elementary step SiCl3I* → SiCl3* + I* on the Si-terminated (011) surface of MnP-type RhSi (axes b < a < c)
functional: harmonic transition-state theory on optB88-vdW//rev-vdW-DF2
remark: the same calculation in rev-vdW-DF2 missed its lab check on barriers; only an estimate, as no saddle converged
base-10 logarithm of the forward reaction rate constant in s⁻¹ at 200 °C: 10.7
base-10 logarithm of the forward reaction rate constant in s⁻¹ at 300 °C: 11.0
base-10 logarithm of the forward reaction rate constant in s⁻¹ at 400 °C: 11.3
log10 of the backward rate constant in site⁻¹ s⁻¹ at 300 °C and unit coverages: -0.4
base-10 logarithm of the reactive sticking coefficient at 300 °C: -0.1